Calculated properties

r²SCAN+rVV10 gives wurtzite Al0.75Sc0.25N with C and O substituting for 4.17% and 4.17% of the anions, respectively (no applied stress, one SQS realization with cell contents Al36Sc12C2N44O2) a mean Born effective charge of O (perpendicular to c) of -2.35 e, a mean Born effective charge of O (along c) of -2.48 e, a mean Born effective charge of C (perpendicular to c) of -2.62 e and a mean Born effective charge of C (along c) of -3.60 e.

transition-state theory on r²SCAN+rVV10 predicts that bis(ethylcyclopentadienyl)ruthenium adsorbed on a full inhibitor layer of dichlorodimethylsilane (bound by SiMe2Cl2 + H* → SiC2H6Cl* + HCl; 2.8 per nm²) on amorphous SiO2 with 4.1 OH per nm² (1.45 nm² cell, gas at 10 Pa) (remark: not checked against measurements; one patch of a glass that a learned potential made; the slab has a lower form; with estimated vibrations) has a log10 of the equilibrium fractional coverage by the intact molecule, ignoring reactions (250 °C) of -9.2.